Crystal & Space group & Case & Method & Q_Bader(Gd), q = +1 [e] \\
\hline
MgZnSe2 & P-4m2 & Gd on Mg's site, an ordered alloy & r2SCAN+rVV10 & 1.85 \\